Computed values

## MnZnTeSe in R3m, calculated at 300 K
r²SCAN+rVV10 results
ω at 50% κ_ph accumulation (100 nm grains): 50 cm^-1
ω at 90% κ_ph accumulation (100 nm grains): 103 cm^-1

## ordered ZnTe0.5S0.5 in Cm
r²SCAN results
elastic stiffness C46: 8.4 GPa